Simulation summary

PBEsol predicts that Pb3Si3N8 in C2 (on the lattice of Ge3Si3N8) has an average distance from each atom to its closest neighbor of 1.809 Å and a mean Pb-site bond distance (CN = 4) of 2.087 Å.
SevenNet-0 (machine-learned potential) gives K2WCl6 in Fm-3m (+0.5% biaxial strain in the (001) plane) a strain energy of 0.061 meV/atom and an average in-plane stress (tensile positive) of 0.068 GPa.
PET-OMat-S (machine-learned potential) gives YSc3InN5 in Cmcm an atomic volume of 12.5 Å³ per atom.
PBEsol gives Hg2STe in P3m1 (remark: doubtful) a c44 of 10.67 GPa, a Hill-averaged Poisson ratio of 0.376, a longitudinal wave velocity of the polycrystalline aggregate of 2.885 km/s, a polycrystalline shear wave velocity of 1.287 km/s and a θD from the mean sound velocity of 139.2 K.
PBEsol gives FeB-type TiSi in Pnma (-0.8% biaxial strain in the (010) plane) a maximum first-shell bond length around silicon of 2.718 Å and a strain component in the direction normal to (010) of 0.550 %.
WC gives Al2PAs in P3m1 a computed lowest direct band-gap energy E_dir of 1.871 eV.
PET-OMat-S (machine-learned potential) gives Bi3V3N8 in Pm (remark: without LO-TO splitting) a highest-frequency Γ mode without LO–TO splitting of 910 cm⁻¹.
PBEsol0 gives an atomically thin sheet of SnS2 (+4% uniaxial strain along a shortest lattice vector, other dimensions held) an electron affinity (EA) of 4.95 eV.